ZrTi₃Fe₄ (P4/mmm) by r²SCAN + spin-orbit coupling => magnetic anisotropy constant 0.15 MJ/m³, magnetic anisotropy energy 0.021 meV per magnetic atom, magnetic anisotropy field 1.5 T, magnetic hardness parameter 1.76, bound on the energy product 12 kJ/m³
Ni₄Cu₂Zn (C2/m) by r²SCAN + spin-orbit coupling => magnetic anisotropy constant 0.19 MJ/m³, magnetic anisotropy energy 0.023 meV per magnetic atom, magnetic anisotropy field 2.2 T, magnetic hardness parameter 2.21, bound on the energy product 10 kJ/m³
Ti₄FeZn₃ (P4/mmm) by r²SCAN + spin-orbit coupling => magnetic anisotropy constant -0.087 MJ/m³, magnetic anisotropy energy -0.065 meV per magnetic atom
MgMn₂I₆ (C2/m) by r²SCAN + spin-orbit coupling => magnetic anisotropy constant 0.0097 MJ/m³, magnetic anisotropy energy 0.0093 meV per magnetic atom
Ti₄TaFe (C2/m) by r²SCAN + spin-orbit coupling => magnetic anisotropy constant 0.11 MJ/m³, magnetic anisotropy energy 0.062 meV per magnetic atom
Y₂CoRhAl (Imm2) by r²SCAN + spin-orbit coupling => magnetic anisotropy constant 0.023 MJ/m³, magnetic anisotropy energy 0.014 meV per magnetic atom
Cr₂FeC₂ (Cmcm) by r²SCAN + spin-orbit coupling => magnetic anisotropy constant 0.0014 MJ/m³, magnetic anisotropy energy 0.0001 meV per magnetic atom
VCoB (P-62m) by r²SCAN + spin-orbit coupling => magnetic anisotropy constant -0.80 MJ/m³, magnetic anisotropy energy -0.14 meV per magnetic atom
Ni₅Rh₂ (C2/c) by r²SCAN + spin-orbit coupling => magnetic anisotropy constant 0.28 MJ/m³, magnetic anisotropy energy 0.020 meV per magnetic atom, magnetic anisotropy field 0.80 T, magnetic hardness parameter 0.68, bound on the energy product 152 kJ/m³
Y₂MnNi₃As₄ (P4̄m2) by r²SCAN + spin-orbit coupling => magnetic anisotropy constant -0.079 MJ/m³, magnetic anisotropy energy -0.082 meV per magnetic atom
ZrTaCo₂ (Amm2) by r²SCAN + spin-orbit coupling => magnetic anisotropy constant 0.91 MJ/m³, magnetic anisotropy energy 0.17 meV per magnetic atom
MnRhZn4 (Immm) by r²SCAN + spin-orbit coupling => magnetic anisotropy constant 0.050 MJ/m³, magnetic anisotropy energy 0.026 meV per magnetic atom
Mn₃Pd₄Pt (Cmmm) by r²SCAN + spin-orbit coupling => magnetic anisotropy constant 1.80 MJ/m³, magnetic anisotropy energy 0.45 meV per magnetic atom, magnetic anisotropy field 11 T, magnetic hardness parameter 3.76, bound on the energy product 32 kJ/m³
TiTaCrRu (P4mm) by r²SCAN + spin-orbit coupling => magnetic anisotropy constant 0.13 MJ/m³, magnetic anisotropy energy 0.046 meV per magnetic atom
MnRh₅Pd₂ (I4/mmm) by r²SCAN + spin-orbit coupling => magnetic anisotropy constant 0.16 MJ/m³, magnetic anisotropy energy 0.11 meV per magnetic atom
Sr2TaVO6 (I4/m) by r²SCAN + spin-orbit coupling => magnetic anisotropy constant -0.48 MJ/m³, magnetic anisotropy energy -0.37 meV per magnetic atom
Fe₃Rh₄Zn (R3̄m) by r²SCAN + spin-orbit coupling => magnetic anisotropy constant 0.068 MJ/m³, magnetic anisotropy energy 0.015 meV per magnetic atom, magnetic anisotropy field 0.11 T, magnetic hardness parameter 0.20, bound on the energy product 126 kJ/m³
Fe₄Co (Fmmm) by r²SCAN + spin-orbit coupling => magnetic anisotropy constant 0.015 MJ/m³, magnetic anisotropy energy 0.0011 meV per magnetic atom
Nb2V3Mn (R-3m) by r²SCAN + spin-orbit coupling => magnetic anisotropy constant -0.21 MJ/m³, magnetic anisotropy energy -0.12 meV per magnetic atom
NiPd14Pt (Amm2) by r²SCAN + spin-orbit coupling => magnetic anisotropy constant 0.089 MJ/m³, magnetic anisotropy energy 0.13 meV per magnetic atom
V₂CSe (P6₃/mmc) by r²SCAN + spin-orbit coupling => magnetic anisotropy constant 0.0013 MJ/m³, magnetic anisotropy energy 0.0002 meV per magnetic atom
ZrCrAl₅ (P4/mmm) by r²SCAN + spin-orbit coupling => magnetic anisotropy constant 0.0080 MJ/m³, magnetic anisotropy energy 0.0060 meV per magnetic atom
GdLu₃S₆ (P2₁/m) by r²SCAN + spin-orbit coupling => magnetic anisotropy constant 0.079 MJ/m³, magnetic anisotropy energy 0.11 meV per magnetic atom
CrTa₃S₆ (P6₃22) by r²SCAN + spin-orbit coupling => magnetic anisotropy constant -0.59 MJ/m³, magnetic anisotropy energy -0.65 meV per magnetic atom
ScNi7 (P-6m2) by r²SCAN + spin-orbit coupling => magnetic anisotropy constant 0.31 MJ/m³, magnetic anisotropy energy 0.025 meV per magnetic atom, magnetic anisotropy field 1.7 T, magnetic hardness parameter 1.39, bound on the energy product 40 kJ/m³
FeNi2Zn (I4/mmm) by r²SCAN + spin-orbit coupling => magnetic anisotropy constant -1.05 MJ/m³, magnetic anisotropy energy -0.10 meV per magnetic atom
La₆MnSb₂ (P6̄2m) by r²SCAN + spin-orbit coupling => magnetic anisotropy constant -0.034 MJ/m³, magnetic anisotropy energy -0.062 meV per magnetic atom
LaFeO₃ (Imma) by r²SCAN + spin-orbit coupling => magnetic anisotropy constant 0.10 MJ/m³, magnetic anisotropy energy 0.040 meV per magnetic atom
Cr₂MnFe (Pmmm) by r²SCAN + spin-orbit coupling => magnetic anisotropy constant 0.22 MJ/m³, magnetic anisotropy energy 0.023 meV per magnetic atom, magnetic anisotropy field 0.80 T, magnetic hardness parameter 0.75, bound on the energy product 99 kJ/m³
CoPd (Cmmm) by r²SCAN + spin-orbit coupling => magnetic anisotropy constant 0.26 MJ/m³, magnetic anisotropy energy 0.043 meV per magnetic atom, magnetic anisotropy field 0.60 T, magnetic hardness parameter 0.53, bound on the energy product 230 kJ/m³
V5WMn4 (P4/mmm) by r²SCAN + spin-orbit coupling => magnetic anisotropy constant -1.30 MJ/m³, magnetic anisotropy energy -0.12 meV per magnetic atom
CoNi₃Al₄ (P4/mmm) by r²SCAN + spin-orbit coupling => magnetic anisotropy constant -0.023 MJ/m³, magnetic anisotropy energy -0.013 meV per magnetic atom